DFT results

Compound & Symmetry & Theory & Long-wave birefringence by independent particles & Long-wave refractive index by independent particles \\
\hline
WMo2O6 & P-31m & r2SCAN+U with independent particles and r2SCAN+U's gap, at long wavelengths & 0.076 & 2.84 \\